First-principles data

crystal; space group; case; theory; theoretical band gap [eV]
CO₂; P4₂/mnm; -; HSE06@PBE; 2.10
ordered Sc₀.₇₅In₀.₂₅N; R-3m; uniaxially strained by +1.5% along [1-100]; PW91; 0.69